Formula  Case  Method  Remark  Result
TiN(111), with a full layer of O in the places of the next N, and H on one O in three  reaction O-H* + Ru(PhEt)(Et-chd) → O-Ru(PhEt)(Et-chd·H)* (Ru(PhEt)(Et-chd) = (1-ethyl-1,4-cyclohexadiene)(ethylbenzene)ruthenium), 0.93 nm² cell  rev-vdW-DF2//r2SCAN+rVV10  r2SCAN+rVV10 missed its lab check on barriers; a higher saddle may lie on the way; crowded by its periodic images  activation barrier (from the adsorbed state) 1.75 eV
methylated amorphous SiO2 (a model of SiOCH), with 2.8 Si-CH3 and 1.4 OH per nm²  reaction C3H9Si* + HNMe2 → C5H15NSi + H* (HNMe2 = dimethylamine) at a full inhibitor layer of (dimethylamino)trimethylsilane (bound by SiMe3(NMe2) + H* → SiC3H9* + C2H7N; 0.7 per nm²), 1.45 nm² cell  HSE06-D3(BJ)//r2SCAN+rVV10  r2SCAN+rVV10 missed its lab check on layers' densities and losses; a higher saddle may lie on the way; one patch of a glass that a learned potential made; the slab may have a lower form  activation barrier (from the adsorbed state) 1.18 eV; transition-state energy (relative to the separated reactants) 0.80 eV
Ru(0001) surface with a full monolayer of hydrogen adsorbed at fcc sites  reaction Hf(NMe2)4 → HfC8H24N4(H)* (in which its N bonds to the surface's H, with what it took from the surface in brackets; Hf(NMe2)4 = tetrakis(dimethylamido)hafnium), supercell area of 1.01 nm²  RPBE//r2SCAN+rVV10  r2SCAN+rVV10 missed its lab check on barriers  activation barrier (from the adsorbed state) 0.09 eV; transition-state energy (relative to the separated reactants) 1.39 eV
amorphous HfO2 with 6.7 OH per nm²  reaction C8H17S* + H2O → OctSH + OH* at a full inhibitor layer of 1-octanethiol (bound by OctSH + OH* → C8H17S* + H2O; 4.2 per nm²), 1.19 nm² cell  HSE06-D3(BJ)//r2SCAN+rVV10  r2SCAN+rVV10 missed its lab check on layers' densities and losses; one patch of a glass that a learned potential made  activation barrier (from the adsorbed state) 0.91 eV; transition-state energy (relative to the separated reactants) -0.09 eV; reaction energy (from the separated reactants to the adsorbed products) -1.25 eV; reaction energy (from the separated reactants to the separated products) 0.38 eV; desorption energy of the gaseous product 1.64 eV